Computed values

Within HSE06 hybrid DFT, a Mo–N defect pair ($\mathrm{Mo_{In}}$–$\mathrm{N_{O}}$) in cubic indium sesquioxide (charge +1, spin 1/2, on the In site with 6 O at a mean 2.19 Å, about C1 symmetry, nucleus: Mo with 1 N at 1.76 Å and 5 O at 1.99 to 2.21 Å, part of the defect and with the most spin) (remark: not checked against measurements) is found to have a quadrupole coupling constant e²qQ/h of ⁹⁵Mo of -2.67 MHz and a quadrupole asymmetry parameter of 0.56.